DFT results

Compound, Symmetry, Theory, Result
Sc3As2S, Immm, HSE06, volume 19.4 Å3/atom
Al-Rh compound Al2Rh, Pmmm, BEEF-vdW, volume 14.4 Å3/atom
Cu2Sn2AsBiSb2, C2, AM05, electronic density of states near the Fermi level (within about 0.2 eV) 0.178 states/eV per atom
Al4CS2O2, Cmc2_1, rMS-RPBEl, formation energy from the elements -1.38 eV/atom